Calculated properties

| Compound | Symmetry | Case | Method | Remark | Result |
|---|---|---|---|---|---|
| Lu<sub>2</sub>CuO<sub>4</sub> | No. 139 | on the lattice of La2CuO4 | HSE06 | - | D(E) averaged from about 0.2 eV below to about 0.2 eV above E<sub>F</sub> 0.085 states/eV per atom |
| MgHfPtZn | No. 131 | +3.6% biaxial strain in the (001) plane | LDA (VWN) | - | D(E) averaged from about 0.2 eV below to about 0.2 eV above E<sub>F</sub> 0.448 states/eV per atom |
| Ta<sub>2</sub>Ir | No. 139 | +2% uniaxial strain along [001], other dimensions held | r2SCAN | - | D(E) averaged from about 0.2 eV below to about 0.2 eV above E<sub>F</sub> 0.919 states/eV per atom; average Fermi velocity 3.913 10⁵ m/s; energy relative to the unstrained structure 7.878 meV per atom; longitudinal stress in uniaxial tension (+) or compression (−) 7.545 GPa |
| FePtGa<sub>2</sub> | No. 123 | - | LDA | - | D(E) averaged from about 0.2 eV below to about 0.2 eV above E<sub>F</sub> 0.459 states/eV per atom; average Fermi velocity 3.549 10⁵ m/s; spin polarization P close to the Fermi level -5.91 %; largest local magnetic moment (spin contribution) 0.380 Bohr magnetons |
| 3R-NbS<sub>2</sub> | - | +3% uniaxial strain along [11-20] | TASK | doubtful: the average over energy may be far from the value at the Fermi level itself, and can even change the other way | D(E) averaged from about 0.2 eV below to about 0.2 eV above E<sub>F</sub> 0.873 states/eV per atom |
| MgGa6Al | P4/mmm | at 2.5 GPa | HSE06 | doubtful: the k-mesh, or the interpolation on it, may be too coarse | D(E) averaged from about 0.2 eV below to about 0.2 eV above E<sub>F</sub> 0.313 states/eV per atom |
| L12 Au<sub>3</sub>Cu | - | -2% biaxial strain in the (111) plane | PBEsol | doubtful | D(E) averaged from about 0.2 eV below to about 0.2 eV above E<sub>F</sub> 0.292 states/eV per atom; average Fermi velocity 8.754 10⁵ m/s; energy relative to the unstrained structure 7.861 meV per atom |
| Y3PBi2 | P-3m1 | - | vdW-DF | - | D(E) averaged from about 0.2 eV below to about 0.2 eV above E<sub>F</sub> 0.195 states/eV per atom |